Calculated properties

We ran r²SCAN+rVV10 on N2H4 adsorbed on monolayer WSe2 (freestanding) (not dissociated, surface concentration 0.66E14 cm-2) and found that its minimum nonbonded N(ads)···Se(surf) distance is 3.39 Å, its largest change in d(N–H) from the free to the adsorbed molecule is 0.003 Å and its largest change in N–N bond distance upon adsorption is -0.003 Å.